Task: estimate the transition-state theory on optB88-vdW//r2SCAN+rVV10 result for the reaction O-[C4H12NSi]* + WCl5 → O-WCl4* + [C4H12NSi]Cl at a full inhibitor layer of bis(dimethylamino)dimethylsilane (bound by SiMe2(NMe2)2 + H* → SiC4H12N* + C2H7N; 2.1 per nm²) on amorphous SiO2 with 4.1 OH per nm² (1.45 nm² cell, gas at 10 Pa) (remark: not checked against measurements; one patch of a glass that a learned potential made; the slab has a lower form; with estimated vibrations).
Answer: log10 of the net rate per site in s⁻¹ at 250 °C, ignoring competing reactions -17.2, log10 of the net rate per site in s⁻¹ at 400 °C, ignoring competing reactions -13.4 and log10 of the net rate per site in s⁻¹ at 550 °C, ignoring competing reactions -10.9